compound, symmetry, case, method, remark, result
"silicon (111) surface, initially bare with a (2×2) adatom and rest-atom structure, with 5.2 × 10¹⁴ H atoms/cm² adsorbed", -, lateral cell area of 1.53 nm², HSE06//r2SCAN+rVV10, "a rebuilt layer, which a real surface needn't reach; r2SCAN+rVV10 missed its lab check on level shifts", "energy of the slab's highest occupied electronic state, with the vacuum level at zero -5.21 eV; E_CBM − E_vac of the slab -3.70 eV"
polar orthorhombic (Pca21) Hf0.5Zr0.5O2 with Sc on 6.25% of the cation sites and compensating vacancies on 1.56% of the O sites, -, "(001) film at +1% biaxial strain, one quasi-random Hf15Zr15Sc2O63 cell, uniform polarization reversal with oxygen crossing the cation planes, through Pbcm", r2SCAN+rVV10, -, average displacement of the anions with respect to the cations 0.713 Å; path-averaged effective charge of an anion -2.05 e
organosilicate glass (SiCOH) with CH2 as a quarter of its bridges (modelled as Si32C16O48H32), -, "one Cl2 molecule, at one cell's bottleneck, in a ring of 8 Si, 1 C and 7 O atoms, centred 1.45 Å from the nearest atom of the undisturbed glass, closest contact Cl to H 2.40 Å", transition-state theory on r2SCAN+rVV10, "not checked against measurements; the glass is a bond-switching model; for the intact gas, which may also react with the glass; uncertain by an order of magnitude or more; a real film may be far more permeable", "log10 permeability coefficient (mol m⁻¹ s⁻¹ Pa⁻¹) for that cell at 200 °C, dilute gas -24.4; log10 permeability coefficient (mol m⁻¹ s⁻¹ Pa⁻¹) for that cell at 400 °C, dilute gas -21.8"
zincblende InP, F-43m, Te at the P position, r2SCAN+rVV10 with HSE06 band edges, this method missed its lab check, most positive stable charge 1 e; lowest stable charge state q 0.00 e
freestanding (011)-oriented nonpolar Pbcn Hf0.5Zr0.5O2 thin film with a thickness of 7 cation layers, -, "pristine surface, alternating planes of hafnium and zirconium, indexed using lattice parameters 4.9, 5.7 and 5.2 Å", r2SCAN+rVV10, not checked against measurements; the k-mesh can miss a band edge, "electron affinity (EA) from the bulk conduction band minimum, higher-vacuum-level face 2.74 eV; electron affinity χ of the lower-E_vac face, referenced to the bulk conduction band minimum 2.50 eV"
isolated slab with 6 metal-atom layers built from bulk ferroelectric Pca21 ZrO2 in the (001) orientation, -, "polar axis ∥ c, biaxial strain ε = +1.5%, 1 × (OH⁻ on the +P face, H⁺ on the −P face) added per 27 Å² surface cell", r2SCAN+rVV10, not checked against measurements, "d_1,2 (cation layers numbered from the P+ surface) 2.404 Å; d_2,3 (cation layers numbered from the P+ surface) 2.495 Å; d_3,4 (cation layers numbered from the P+ surface) 2.499 Å; d_4,5 (cation layers numbered from the P+ surface) 2.537 Å; d_5,6 (cation layers numbered from the P+ surface) 2.478 Å"
free pair of neutral calcium and nickel atoms, -, "lowest electronic state found, classical scattering, repulsive part of the potential, vs. center-of-mass energy", scalar-relativistic r2SCAN, not checked against measurements, momentum transfer cross-section σmt at a collision energy of 100 eV 2.99 Å²; momentum transfer cross-section σmt at a collision energy of 300 eV 1.83 Å²; momentum transfer cross-section σmt at a collision energy of 1000 eV 0.997 Å²; momentum transfer cross-section σmt at a collision energy of 3000 eV 0.494 Å²
the gas-phase reaction Ir(iPr-amd)(chd) + NH3 → Ir(NH2)(chd) + HiPr-amd, -, "chd: 1,3-cyclohexadiene, iPr-amd: N,N'-diisopropylacetamidinato", ωB97M-V, -, magnitude of the imaginary frequency at the transition state 633 cm-1; d(N-H) of the breaking bond in the transition state 1.485 Å; d(Ir-N) of the breaking bond in the transition state 2.290 Å; d(N-H) of the forming bond in the transition state 1.149 Å; d(Ir-N) of the forming bond in the transition state 2.132 Å
gaseous TeH, -, name: tellurium monohydride, r2SCAN-D4//ωB97X-D3(BJ), this method's mean absolute error is over its lab check's limit, adiabatic electron affinity 1.99 eV
monoclinic HfO2, -, "H-H pair (H_{i}–H_{i}), N↑ − N↓ equivalent to 0 μB at q = +2 and 1 μB at q = +1", HSE06, one charge is never the lowest (negative U); the pair isn't bound at some charges, ΔQ (+2/+1) 2.23 amu^½ Å; largest single-atom relaxation between charge states +2 and +1 0.19 Å
Ru(C2H5)Cp(CO)2 adsorbed on Ru(0001), -, -, rev-vdW-DF2, this method missed its lab check on binding energies, free energy of adsorption with harmonic vibrational contributions at 200 °C and 10 Pa -1.31 eV; free energy of adsorption with harmonic vibrational contributions at 300 °C and 10 Pa -0.99 eV; free energy of adsorption with harmonic vibrational contributions at 400 °C and 10 Pa -0.68 eV
gas-phase reaction BiI2 → BiI + I, -, -, CCSD(T)//PBE0-D3(BJ), not checked against measurements; spin-orbit coupling is treated only roughly, "bond dissociation enthalpy, ΔH_298 151.3 kJ mol⁻¹"
the aqueous equilibrium [VF5(OH)]⁻ ⇌ [VOF5]²⁻ + H⁺, -, -, LC-ωPBE-D3(BJ)/SMD//B3LYP-D4 with no outer waters and a literature proton hydration energy, the same calculation in ωB97M-V/SMD missed its lab check; the method's mean absolute error on like measurements is 4.1 log units, −log₁₀ Ka (T = 25 °C) -9.3
Te(CF3)⁻(g) → Te⁻(g) + CF3(g), -, -, ωB97M-V//ωB97X-D3(BJ), not checked against measurements, E_diss at 0 K 2.91 eV
t-HfO2:Ca (P42/nmc) with 6.25% Ca on the cation sublattice and 3.12% charge-compensating V_O on the O sublattice, -, "in-plane lattice fixed to the polar phase's (111) plane at 0% biaxial strain, most stable orientation of this phase, one Hf30Ca2O62 special quasirandom structure", r2SCAN+rVV10, "the tetragonal cell is distorted, and is tetragonal only on average", volume per cation 33.50 Å^3; mean in-plane stress (tensile positive) 2.4 GPa
"InGaZnO4 (amorphous, low density, 5.53 g/cm³)", -, "In atom (bonded to 5 O; to 6 O without the defect; 2.32 Å from the defect) at an O vacancy (charge +2; the missing O was bonded to 2 In, 1 Ga and 1 Zn; nearest metals Ga at 2.2 Å, In at 2.3 Å, In at 2.6 Å, Zn at 3.7 Å and Zn at 3.7 Å)", r²SCAN, "such values missed their lab check, which had only other elements; a learned potential made the glass; includes a lasting rearrangement of the glass", C_Q (e²qQ/h) of ¹¹⁵In 123 MHz; quadrupole asymmetry parameter η 0.80
Ir(CH2CHCH2)2* decomposition to Ir(CH2CHCH2)* + CH2CHCH2* on an Si-terminated IrSi(011) slab with axes labelled so that b < a < c, -, -, r2SCAN+rVV10//rev-vdW-DF2, this method puts whole depositions too far uphill, reaction energy at infinite separation of the adsorbed species -0.67 eV
O vacancy near the amorphous SiO2/amorphous InGaZnO4 interface, -, "at a depth of 6.4 Å in amorphous InGaZnO4 from interface 1, with 1 Ga, 1 In and 1 Zn nearest neighbors, EF = E_VBM of a-InGaZnO4, relative to molecular O2", HISS, one site in one model; not checked against measurements, E_form(q = +1) 1.47 eV; E_form(q = 0) 4.19 eV
"amorphous SiO2 with a methylated surface, used as a model of SiOCH, having 2.8 Si-CH3 and 1.4 OH per square nanometer", -, "reaction O-H* + Ru(acac)3 → O-Ru(acac)2* + Hacac (Ru(acac)3 = tris(acetylacetonato)ruthenium) at a full inhibitor layer of (dimethylamino)trimethylsilane (bound by SiMe3(NMe2) + H* → SiC3H9* + C2H7N; 0.7 per nm²), A = 1.45 nm², P = 10 Pa", transition-state theory on rev-vdW-DF2//r2SCAN+rVV10, not checked against measurements; one patch of a glass that a learned potential made; the separated products may be too high; the slab may have a lower form; with estimated vibrations, activation energy from the local Arrhenius slope for gaseous product desorption at 250 °C 0.60 eV; log10 of the first-order rate constant for desorption of the gaseous product in s⁻¹ at 250 °C 12.2
"Mg-doped m-ZrO2 (P21/c), 6.25 cat% Mg, with 3.12% compensating O vacancies", -, "in-plane lattice fixed to the polar phase's (001) plane at -2% biaxial strain, most stable orientation of this phase, one Zr30Mg2O62 special quasirandom structure", r2SCAN+rVV10, -, average Z*_Born(Mg) 2.25 e; average Z*_Born(Zr) 5.23 e; average Z*_Born(O) -2.60 e
gas-phase dissociation TiMeF2 → TiF2 + CH3, -, -, CCSD(T)//ωB97X-D3(BJ), not checked against measurements, bond dissociation energy at 0 K 2.88 eV
pristine Cu(111), -, "1-hexene adsorbed, lateral cell area: 0.88 nm²", transition-state theory on rev-vdW-DF2//r2SCAN+rVV10, this method missed its lab check on desorption, "Ea(molecular desorption, 250 °C) in the Arrhenius rate law 0.60 eV; log10(k_des/s⁻¹) for molecular desorption at 150 °C 10.4; log10(k_des/s⁻¹) for molecular desorption at 250 °C 11.8; log10(k_des/s⁻¹) for molecular desorption at 350 °C 12.7"
bare W(110), -, "reaction HfCl4 → HfCl3* + Cl* at a full inhibitor layer of butanethiol (bound by BuSH → C4H9* + S* + ½ H2; 2.7 per nm²), less one molecule per cell,, 1.48 nm² cell, gas at 10 Pa", transition-state theory on r2SCAN+rVV10, not checked against measurements; an unconfirmed saddle; with estimated vibrations, "lg(r_net / s⁻¹) per site, competing pathways excluded, T = 150 °C 4.1; lg(r_net / s⁻¹) per site, competing pathways excluded, T = 250 °C 4.0; lg(r_net / s⁻¹) per site, competing pathways excluded, T = 350 °C 3.8"
P21/c monoclinic phase of HfO2 with La dopants on 12.5% of cation sites and Ta co-dopants on 12.5%, -, "stress-free, Hf24La4Ta4O64 SQS supercell, one configuration", PBEsol, not checked against measurements, "pseudocubic lattice parameter, shortest axis 5.154 Å; intermediate pseudocubic lattice constant 5.247 Å; largest pseudocubic lattice parameter 5.304 Å"